Q: What does r2SCAN meta-GGA give for AlSb (F-43m) with S replacing 3.12% of the Sb atoms (5.4×10²⁰ cm⁻³) (periodic array of neutral dopants, at the undoped r2SCAN+rVV10 lattice, no spin-orbit coupling) (remark: not checked against measurements; its carriers are neither clearly free nor bound)?
A: The VBM shift upon doping, with host-core alignment is -0.052 eV, the retained spectral weight at the valence band maximum (VBM) is 95 % and the sulfur character of the valence band edge is 0.6 %.